Computed values

## YSc3AlInN6 (Pmm2, orthorhombic), -1.6% uniaxial strain along [100]
PBEsol results
hole mass (harmonic mean over directions): 0.577 m_e
energy relative to the unstrained cell: 3.605 meV/atom
uniaxial stress, positive in tension: -6.115 GPa

## In6Se5S, 2D slab, +1% biaxial strain in its plane
MS2 results
remark: doubtful
hole mass (harmonic mean over directions): 3.261 m_e

## cubic BaSnO3
GLLB-SC results
remark: doubtful
hole mass (harmonic mean over directions): 1.297 m_e

## AlB5P6 (P-62m, hexagonal)
PBE+D3(BJ) results
hole mass (harmonic mean over directions): 0.398 m_e

## ZrPCl (P3m1, trigonal)
PBE results
hole mass (harmonic mean over directions): 1.224 m_e

## K2TaNbO6 (P4mm, tetragonal), -1% biaxial strain in the (001) plane
PBE results
remark: doubtful
hole mass (harmonic mean over directions): 1.570 m_e

## InGa2Al3P6 (Cm, monoclinic), -1.6% uniaxial strain along [001]
PBEsol+D3 results
hole mass (harmonic mean over directions): 0.280 m_e

## Sc3GaAlN5 (I4mm, tetragonal), +0.75% biaxial strain in the (001) plane
r2SCAN results
hole mass (harmonic mean over directions): 0.344 m_e
energy relative to the unstrained cell: 1.386 meV/atom
mean in-plane stress, positive in tension: 3.021 GPa

## LiMnRhO4 (Imma, orthorhombic), +2% uniaxial strain along [100]
PBEsol results
hole mass (harmonic mean over directions): 1.546 m_e
largest spin moment on one atom: 2.465 μB
energy relative to the unstrained cell: 2.383 meV/atom
uniaxial stress, positive in tension: 3.818 GPa

## LaLuO3 (P3m1, trigonal)
PBEsol results
hole mass (harmonic mean over directions): 1.082 m_e

## YTaO4 (P-4m2)
r2SCAN results
remark: doubtful
hole mass (harmonic mean over directions): 1.380 m_e

## InGaO3 (R3c, rhombohedral)
PBE+D3 results
hole mass (harmonic mean over directions): 1.527 m_e